Within DFT-PBEsol, SrCu2O3 in Cmmm, No. 65 is found to have a formation energy of -1.40 eV/atom.

Li4Zn4As3P in P-43m, No. 215 was studied in DFT-r2SCAN (remark: doubtful: it includes the strain energy of another functional's geometry), where its formation energy equals -0.62 eV/atom.

Within DFT-PBEsol, Ag3Br2I in I4/mmm is found to have a formation energy of -0.35 eV/atom.

HfNbCrN3 in P3m1 was studied in DFT-PBE, where its formation energy equals -0.98 eV/atom.

Within DFT-PBE, NaCrSe2 in R-3m is found to have a formation energy of -0.82 eV/atom.

Within DFT-PBE, α-molybdenum disilicide in I4/mmm, No. 139 (remark: doubtful: it includes the strain energy of another functional's geometry) is found to have a formation energy of -0.49 eV/atom. Experimentally, it has a formation enthalpy of -131.4 kJ/mol (298 K).

Ag2TaSbO6 in R-3, No. 148 was studied in DFT-PBEsol (remark: doubtful: it includes the strain energy of another functional's geometry), where its formation energy equals -1.48 eV/atom.

PtCu in P-6m2, No. 187 was studied in optB88-vdW (remark: doubtful: it includes the strain energy of another functional's geometry), where its formation energy equals -0.14 eV/atom.

Within DFT-PBE, WGeSi in I4mm (remark: doubtful: it includes the strain energy of another functional's geometry) is found to have a formation energy of -0.07 eV/atom.

Within MACE-MPA-0 (machine-learned potential), Ba4BiAs in Cmcm, No. 63 is found to have a formation energy of -0.78 eV/atom.

Within PET-OMat-S (machine-learned potential), CaCu5-type LaCu5 is found to have a formation energy of -0.16 eV/atom. Measurements on it find a formation enthalpy of -75.7 kJ/mol (298 K).

Within RPBE, NiRu3Si8 in Pm-3m, No. 221 is found to have a formation energy of -0.28 eV/atom.

CdFe2Sb2P6O24 in R-3, No. 148 was studied in DFT-PBE, where its formation energy equals -1.86 eV/atom.

Within DFT-PBE, chalcopyrite silver gallium sulfide in I-42d, No. 122 is found to have a formation energy of -0.51 eV/atom. As measured, AgGaS2 (I-42d) has a formation enthalpy of -302.8 kJ/mol (298 K, EMF).

LiSbSn2O6 in R3, No. 146 was studied in WC (remark: doubtful: it includes the strain energy of another functional's geometry), where its formation energy equals -1.54 eV/atom.

AlBN2 in Pmn2_1, No. 31 was studied in DFT-PBEsol, where its formation energy equals -1.16 eV/atom.